Simulation summary

(100) Ag₂SnZn₂ surface [P4/mbm, No. 127], 11.7 Å thick layer
functional: HSE06 hybrid DFT
calculated bandgap energy: 0.00 eV

F₄Nb₃O₈Ta [Pmm2, No. 25]
functional: HSE06 hybrid DFT
cell volume per atom: 15.1 Å³ per atom

VCr2Mn3 [P4/mmm], (110) surface, 9.9 Å film
functional: HSE06 hybrid DFT
work function: 4.82 eV

Mg₂MnPd₃ [P-3m1, No. 164], neutral Mg-on-Mn antisite, 36-atom supercell
functional: r2SCAN meta-GGA
remark: not the ground state
N(E) within ~0.4 eV of E_F: 0.394 states/eV per atom
spin polarisation near the Fermi level: -14.70 %
total magnetic moment per cell: 22.89 Bohr magnetons
maximum atom-resolved spin moment: 4.144 Bohr magnetons

Ir7NiGe4 [C2/m]
functional: DFT (PBEsol)
formation energy per atom: -0.12 eV/atom

MnAu2Ag [I-4m2], (100) surface, 8.0 Å film
functional: SevenNet-l3i5 (machine-learned potential)
surface energy: 0.90 J/m²

mercury polonide (HgPo) [P3₁21, No. 152]
functional: DFT (PBEsol)
bulk modulus B: 26 GPa

Ag₄Zn [C2/m, No. 12], Au substitutional on Ag (next to 8 Ag and 4 Zn), on 1 of 28 sublattice sites
functional: PET-MAD-S 1.6 (machine-learned potential)
substitution energy: -0.31 eV